{"formula": "Hf6CoTe2", "sg": "P-62m", "xc": "OFR2", "near-Fermi-level density of states (DOS, window half-width ≈ 0.2 eV) [states/eV per atom]": 0.527}
{"formula": "LaGa2", "sg": "P6/mmm", "case": "-1% uniaxial strain along [1-100]", "xc": "SG4", "near-Fermi-level density of states (DOS, window half-width ≈ 0.2 eV) [states/eV per atom]": 0.559, "⟨v_F⟩ [10⁵ m/s]": 4.576, "strain energy per atom [meV/atom]": 1.201, "uniaxial stress (tension positive) [GPa]": -1.560}
{"formula": "LaZr2Pd2", "sg": "I4/mmm", "xc": "HSE", "near-Fermi-level density of states (DOS, window half-width ≈ 0.2 eV) [states/eV per atom]": 0.595}
{"formula": "Cd2HgS3", "sg": "I4/mmm", "xc": "DFT-LDA", "near-Fermi-level density of states (DOS, window half-width ≈ 0.2 eV) [states/eV per atom]": 0.315}
{"formula": "YPt2B2C", "sg": "I4/mmm", "xc": "rev-vdW-DF2", "near-Fermi-level density of states (DOS, window half-width ≈ 0.2 eV) [states/eV per atom]": 0.356}
{"formula": "ScC2", "sg": "C2/c", "xc": "HSE12s", "near-Fermi-level density of states (DOS, window half-width ≈ 0.2 eV) [states/eV per atom]": 0.227}
{"formula": "Pd4AuAgSn4", "sg": "Pm", "xc": "DFT-LDA", "near-Fermi-level density of states (DOS, window half-width ≈ 0.2 eV) [states/eV per atom]": 0.347}
{"formula": "ZrTiIr6", "sg": "Fm-3m", "case": "+1.6% [001] uniaxial strain", "xc": "TM", "near-Fermi-level density of states (DOS, window half-width ≈ 0.2 eV) [states/eV per atom]": 0.715, "strain energy per atom [meV/atom]": 3.432, "uniaxial stress (tension positive) [GPa]": 4.861}